RaNiIO₆ (P312) by r²SCAN -> band gap pressure coefficient 0.1 meV/GPa, calculated derivative of the band gap with respect to ln V 0.00 eV, calculated dE_g^dir/d ln V -0.05 eV, slope of ln(magnetic moment) vs. ln(volume) 0.42, bulk modulus of elasticity 92.5 GPa